Computed values

PBEsol ΔSCF on r2SCAN+rVV10 geometries predicts that a surface F atom (bonded to 3 Hf; 3.6 Å below the adsorbate-free surface's top heavy atom; one of 2 alike) beside intact adsorbed InMe3 on HfO2(-111) (monoclinic, fluorinated, F coverage 18.3 nm⁻²) (coverage 0.76 per nm²) (remark: its lab check passed, but had no case like this; the surface is metastable, as it has a lower form; partly dissociated, with a bond stretched by over 18%; at best metastable, as a reacted form is lower; a bond of the surface opens) has a F 1s core-level binding energy (CLBE, from the surface's pre-adsorption vacuum level, aligned to one measured peak) of 692.61 eV.